Computed values

r2SCAN run on RaLa2FeS5 (I4/mcm) finished: electron effective mass = 5.60 m_e